1. Fe2P-type Pt2Ge (space group P-62m), Pd replacing Pt (10-fold site), 16.7% Pd: DFT-PBEsol (remark: doubtful) density of electronic states g(E) within roughly 0.4 eV on either side of the Fermi level 0.266 states/eV per atom
2. Co3 Ir3 Ru1 (space group P63/m), Fe replacing Ru, 1 in 4: DFT-HSE06 density of electronic states g(E) within roughly 0.4 eV on either side of the Fermi level 0.418 states/eV per atom, near-E_F spin polarization 7.63 %, maximum atom-resolved spin moment 3.426 Bohr magnetons
3. (110)-oriented Mo1 V5 surface (space group C2/m), 11.0 Å film: HISS work function Φ 4.01 eV
4. germanium monotelluride (GeTe), Se replacing Te in a sheet, 6.25% Se: DFT-r2SCAN (remark: doubtful) E_vac − E_VBM 5.63 eV